## BaSrCeSnO6 in Pmmm
PBEsol results
remark: doubtful: the cell and its end members may not have kept one structure
mixing enthalpy with respect to P4/mmm Ba2CeSnO6 and P4/mmm Sr2CeSnO6: 0.597 meV atom⁻¹